Computed values

Crystal; Symmetry; Functional; Result
Sr3Te2Se; Immm; r²SCAN+rVV10; "hole effective mass along [100] 0.32 m_e; m*_h,∥c 0.76 m_e; hole eff. mass (b direction) 1.1 m_e"
BaPdPuSe3; Cmcm; r²SCAN+rVV10; formation energy from the elements -1.69 eV/atom
SrIn3Ga2; Immm; DFT-r2SCAN; "mean atoms-in-molecules (AIM) basin volume for Sr 19.7 Å³; mean atoms-in-molecules (AIM) basin volume for In 28.1 Å³; mean atoms-in-molecules (AIM) basin volume for Ga 24.1 Å³"
PdNpI6; C2/m; r²SCAN+rVV10; formation energy from the elements -0.76 eV/atom
Rb4CePa3S12; Im-3m; r²SCAN+rVV10; "interband part of Im ε(ω) at a photon energy of 0.5 eV 0.17; interband part of Im ε(ω) at a photon energy of 0.75 eV 0.06; interband part of Im ε(ω) at a photon energy of 1 eV 0.20; interband part of Im ε(ω) at a photon energy of 1.25 eV 1.5; interband part of Im ε(ω) at a photon energy of 1.5 eV 2.4; interband part of Im ε(ω) at a photon energy of 2 eV 3.2"
Zr3NiSi2; Pnma; DFT-r2SCAN; interband ε_2 averaged over 800–2500 nm 36
Mn4GaGe3; R3; DFT-r2SCAN; "orbital-resolved DOS at E_F for Mn 3d (eV⁻¹ per Mn atom) 0.74; orbital-resolved DOS at E_F for Ga 4s (eV⁻¹ per Ga atom) 0.051; orbital-resolved DOS at E_F for Ga 4p (eV⁻¹ per Ga atom) 0.27; orbital-resolved DOS at E_F for Ge 4s (eV⁻¹ per Ge atom) 0.039; orbital-resolved DOS at E_F for Ge 4p (eV⁻¹ per Ge atom) 0.25"
Ba2SnS5; P21/c; r²SCAN + SOC; "energy separation of the spin-split valence bands 0.00 meV; valence-band spin-splitting coefficient α 0.00 eV Å; magnitude of the conduction-band spin splitting 0.00 meV; spin-splitting coefficient α_CB 0.00 eV Å"
GaCrTeO6; P42nm; r²SCAN+U; "mean atoms-in-molecules (AIM) basin volume for Ga 6.9 Å³; mean atoms-in-molecules (AIM) basin volume for Cr 7.7 Å³; mean atoms-in-molecules (AIM) basin volume for Te 8.5 Å³; mean atoms-in-molecules (AIM) basin volume for O 11.8 Å³"
RbPu2O7; Imma; DFT-r2SCAN; "shortest Pu–O bond length 1.80 Å; shortest Rb–O bond length 3.17 Å"
PrGeBO5; P31; DFT-r2SCAN; "Pr 5d orbital occupancy per atom 1.1; centroid of the occupied Pr 5d PDOS (E_VBM = 0) -2.68 eV; Ge 4s orbital occupancy per atom 0.6; centroid of the occupied Ge 4s PDOS (E_VBM = 0) -7.16 eV; Ge 4p orbital occupancy per atom 1.0; centroid of the occupied Ge 4p PDOS (E_VBM = 0) -4.01 eV"
Ba2BiMgO6; Fm-3m; DFT-r2SCAN; magnetic moment 0.10 μB per atom
Tl2CdSnCl6; R-3; r²SCAN+rVV10; "shortest Cd–Cl bond length 2.61 Å; shortest Sn–Cl bond length 2.79 Å; shortest Tl–Cl bond length 3.18 Å"
Ag3IrF6; P21/c; DFT-HSE06; "calculated minimum direct band gap 2.00 eV; calculated fundamental gap including spin–orbit effects 1.64 eV; calculated direct band gap with SOC 1.64 eV"
SrPdAs; I41md; DFT-r2SCAN; "elastic constant C11 109 GPa; elastic constant C12 42.7 GPa; elastic constant C13 57.5 GPa; elastic constant C33 146 GPa; elastic constant C44 32.2 GPa; elastic constant C66 31.2 GPa"
CuMnSe4; P21/c; DFT-r2SCAN; calculated VBM–CBM gap 0.00 eV
Cs3Ba(AsO4)2; C2/m; DFT-r2SCAN; "V_zz(Ba) 2.18 ×10²¹ V/m²; η_Q(Ba) 0.46; absolute value of the nuclear quadrupole coupling constant of barium 12.4 MHz; maximum barium nuclear quadrupole resonance (NQR) frequency 6.42 MHz; V_zz(As) 3.02 ×10²¹ V/m²; η_Q(As) 0.06"
Co4Ga3Al; P4/mmm; DFT-r2SCAN; volume 11.5 Å³/atom
Ca2ZrSi4O12; P21/m; DFT-r2SCAN; "effective hole mass along the ab-plane normal 2.4 m_e; hole effective mass along [100] 7.2 m_e; hole eff. mass (b direction) 12 m_e"
Pt2Ge3; P21/m; DFT-r2SCAN; "elastic constant C44 84.0 GPa; elastic constant C55 65.8 GPa; elastic constant C66 38.1 GPa; elastic constant C15 1.7 GPa; elastic constant C25 -12.6 GPa; elastic constant C35 -11.6 GPa"
Na2LiCrCl6; R3; r²SCAN+U; on-site magnetic moment m_Cr 2.75 μB
Rb2Na4Be2O5; P42/mnm; DFT-r2SCAN; "conduction-band effective mass parallel to the ab plane 0.41 m_e; electron effective mass along c 0.47 m_e"
C16H16ClMnN2O3; P21; r²SCAN+rVV10; "N 2p orbital occupancy per atom 3.5; centroid of the occupied N 2p PDOS (E_VBM = 0) -5.37 eV; H 1s orbital occupancy per atom 0.7; centroid of the occupied H 1s PDOS (E_VBM = 0) -6.42 eV; Mn 3d orbital occupancy per atom 5.0; centroid of the occupied Mn 3d PDOS (E_VBM = 0) -3.03 eV"
Hf3TiC2Sb2; P3m1; DFT-r2SCAN; "V_zz(Ti) 0.81 ×10²¹ V/m²; η_Q(Ti) 0.00; absolute value of the nuclear quadrupole coupling constant of titanium 4.86 MHz; maximum titanium nuclear quadrupole resonance (NQR) frequency 1.04 MHz"